Within r2SCAN ΔSCF on r2SCAN+rVV10 geometries, an O atom (in CH3O; bonded to C, and to Si of the surface) of reacted HCHO (turned into CH3O (with H from the slab, on Si)) on Si(100)-(2×1):H with H–Si–Si–H dimers (coverage 0.85 × 10¹⁴ cm⁻²) (remark: not checked against measurements; other products may be lower) is found to have an O 1s CLS vs. C-bonded O in gas-phase HCHO of -3.05 eV, an O 1s binding-energy shift excluding final-state relaxation, relative to O bound to C in gaseous HCHO of -0.19 eV and a final-state term of ΔBE(O 1s) vs. gas-phase HCHO (reference O bonded to C) of -2.86 eV. the breaking of the Ga-N bond in a cluster model of GaN, Ga(OH)2(H2O)-NHGa(OH)2(H2O), by HF with H3O⁺ participation in the aqueous phase (route starting with metal binding of the new group, in 1 M pre-associated etchant with 3 extra explicit solvent waters) was studied in ωB97M-V/SMD//B3LYP-D4 (remark: this method missed its lab check; the metal has fewer neighbors than in many solids, so may react far more easily than its film; the metal may hold too few waters; ωB97M-V's barriers on metals are below measured ones; forms with a further bridge, which can be much lower, were left out), where its in vacuo electronic energy contribution to the free energy of activation at 25 °C equals 108.3 kJ/mol, its continuum solvation contribution to the Gibbs energy of activation at 25 °C equals -19.8 kJ/mol, its ΔZPE term of the free-energy barrier ΔG‡ at 25 °C equals -9.3 kJ/mol, its thermal enthalpy contribution to the Gibbs free energy of activation at 25 °C equals 0.7 kJ/mol and its entropic barrier −TΔS‡ at 25 °C equals -2.6 kJ/mol. The reaction O-H* + Hf(NMe2)4 → O-Hf(NMe2)3* + HNMe2 (Hf(NMe2)4 = tetrakis(dimethylamido)hafnium) on amorphous HfO2 with 6.7 OH per 100 Å² of surface (lateral cell area: 1.19 nm²) was studied in rev-vdW-DF2//r2SCAN+rVV10 (remark: not checked against measurements; one patch of a glass that a learned potential made), where its final-state energy with products adsorbed, relative to reactants at infinite separation equals -2.69 eV, its overall reaction energy, separated reactants to separated products equals -1.76 eV and its by-product desorption energy equals 0.94 eV. interstitial nitrogen in an amorphous Al2O3 stack between TiN(001) electrodes, enriched by 5.2 O per nm² (interface 1, 1.0 Å from the electrode's surface plane, 8.6×10¹³ /cm²) was studied in hybrid DFT (HSE06) (remark: one site in one model; includes another atom's leaving its site; not checked against measurements), where its defect formation energy for electrons exchanged with the electrode Fermi level, with respect to N2 molecules equals 1.52 eV. Within DFT (PBEsol), a single N adatom supported on a MoS2 monolayer sheet (remark: the same calculation in r2SCAN+rVV10 missed its lab check on barriers; the adatom is metastable, as it's lower once it enters or rearranges the surface) is found to have a lowest hopping diffusion barrier of 0.823 eV. Within DFT (PBEsol), the antipolar Pbca phase of Hf0.5Zr0.5O2 with 25% Ti substitution on the cation sublattice (stress-free, Hf12Zr12Ti8O64 SQS supercell, one configuration) (remark: not checked against measurements) is found to have an energy relative to the polar o-phase (Pca2_1) of -5.8 meV per formula unit. Within DFT (PBEsol), TiAs2 (Pnnm) (r2SCAN cell and atomic positions, with b > a > c) is found to have a product of bulk resistivity and electron mean free path for current along a, with constant mean free path of 106 ×10⁻¹⁶ Ω m², a resistivity–mean free path product for transport along b, constant-λ approximation of 39.1 ×10⁻¹⁶ Ω m², a resistivity–mean free path product for transport along c, constant-λ approximation of 54.3 ×10⁻¹⁶ Ω m² and a ρλ product (constant mean free path, from the direction-averaged conductivity) of 56.2 ×10⁻¹⁶ Ω m². Within B2GP-PLYP-D3(BJ)//ωB97X-D3(BJ), gas-phase negative ion formation via e⁻ + TeO2F2 → TeO2F + F⁻ (remark: not checked against measurements) is found to have a 0 K thermochemical limit for the reaction of 0.09 eV. the gas-phase dissociative ionization e⁻ + ZnH(iPr) → Zn(iPr) + H⁺ + 2 e⁻ was studied in CCSD(T)//ωB97X-D3(BJ) (remark: not checked against measurements), where its 0 K thermochemical limit for the reaction equals 16.87 eV. The reaction O-H* + Hf(MeCp)2Me(OMe) → O-Hf(MeCp)2Me* + MeOH (Hf(MeCp)2Me(OMe) = methoxo(methyl)bis(methylcyclopentadienyl)hafnium) at a full inhibitor layer of trimethoxy(propyl)silane (bound by Si(nPr)(OMe)3 + H* → SiC5H13O2* + CH4O; 2.8 per nm²), less one molecule per cell, on amorphous SiO2 with 4.1 OH per 100 Å² of surface (1.45 nm² supercell, gas pressure 10 Pa) was studied in transition-state theory on ωB97M-V//r2SCAN+rVV10 (remark: not checked against measurements; one patch of a glass that a learned potential made; the slab has a lower form; with estimated vibrations), where its Arrhenius activation energy of the surface reaction starting from the adsorbed state at 250 °C equals 0.74 eV, its decadic logarithm of the rate coefficient in s⁻¹ for reaction out of the adsorbed state at 250 °C equals 3.0 and its log10 of the reaction probability per impingement at T = 250 °C equals -7.0. Within PBE0-D3(BJ)//ωB97X-D3(BJ), dissociative electron ionisation of an isolated SiHClBr molecule giving neutral SiHCl, Br⁺ and 2 outgoing electrons (remark: not checked against measurements) is found to have a 0 K thermochemical limit for the reaction of 14.61 eV. Within transition-state theory on ωB97M-V//PBE0-D3(BJ), the gas-phase reaction BH2(NHMe) → BH + MeNH2 (remark: not checked against measurements; the saddle lies below the separated products; the program warned about an electronic state) is found to have a log10 of the high-pressure-limit unimolecular rate constant k∞ in s⁻¹ at 200 °C of -38.2, a log10 of the high-pressure-limit unimolecular rate constant k∞ in s⁻¹ at 300 °C of -28.5 and a log10 of the high-pressure-limit unimolecular rate constant k∞ in s⁻¹ at 400 °C of -21.7. Within DFT (r2SCAN), a Zn atom (bonded to 4 O; 3.49 Å from the defect) at an O vacancy holding one H (charge +1; as H on metal; the missing O was bonded to 2 In, 1 Ga and 1 Zn; nearest metals Ga at 1.7 Å, Zn at 2.0 Å, In at 2.6 Å, In at 2.9 Å and Ga at 3.2 Å) in amorphous InGaZnO4 of low density (5.53 g/cm³) (remark: such values missed their lab check; a learned potential made the glass) is found to have a ⁶⁷Zn quadrupole coupling constant (C_Q) of 22.3 MHz and a ηQ of 0.86. the elementary step *Al(CH3CH(CH2)CH3)Br → *Al(CH3CH(CH2)CH3) + *Br on the Al termination of γ-TiAl(110) was studied in optB88-vdW//rev-vdW-DF2 (remark: this method puts whole depositions too far uphill), where its reaction energy at infinite separation of the adsorbed species equals 0.09 eV. Within rev-vdW-DF2, the reaction HF* → F* + H* on Si-terminated C49-TiSi2(021) (axes a < c < b) is found to have a r(F···H) of the scissile bond in the transition structure of 1.15 Å, a ν_imag of the transition state (magnitude, slab frozen) of 641 cm^-1, a net Bader charge of the adsorbate at the transition state of -0.40 e and a zero-point energy contribution to the forward activation barrier of -0.12 eV. Within hybrid DFT (HSE06), O_i in monoclinic Ga2O3 (charge -1, spin 1/2, about Ci symmetry, nucleus: Ga with 6 O at 1.87 to 2.11 Å, 3.43 Å from the atom with the most spin, mean of 2 alike) (remark: this charge is never the stable one) is found to have a CQ(⁶⁹Ga) of -21.0 MHz, a quadrupolar asymmetry parameter ηQ of 0.63, a net unpaired spin inside the atomic Voronoi polyhedron of -0.001 electrons, a local s-channel spin population (PAW-sphere projection) of -0.001 electrons, a p-projected spin magnetization within the atom's PAW sphere of -0.001 electrons and an atomic d spin population ρd (PAW sphere) of 0.001 electrons.